DFT results

crystal & case & functional & remark & principal ⁶⁷Zn hyperfine value (smallest in size) [MHz] & principal ⁶⁷Zn hyperfine value (middle in size) [MHz] & principal ⁶⁷Zn hyperfine value (largest in size) [MHz] \\
\hline
zincite (OZn) & pair made of the oxygen vacancy and a nitrogen-on-oxygen substitution (V_O–N_O), charge +2, spin 1/2, about Cs symmetry, nucleus: Zn with 1 N at 1.88 Å and 2 O at 1.89 Å, 1.88 Å from the atom with the most spin & HSE06 & the isotropic part lacks core polarization & -32.8 & -33.5 & -43.3 \\